{"formula": "monoclinic Ta6O", "sg": "C2/m", "xc": "r2SCAN", "plasma frequency ωp [eV]": 4.14, "RMS Fermi velocity [×10⁵ m/s]": 4.53, "figure of merit ρ0λ [×10⁻¹⁶ Ω m²]": 14.1, "ωp,min [eV]": 3.10, "maximum Drude plasma frequency [eV]": 4.91, "product of bulk resistivity and mean free path (ρ0λ) along the optimal axis [×10⁻¹⁶ Ω m²]": 10.1}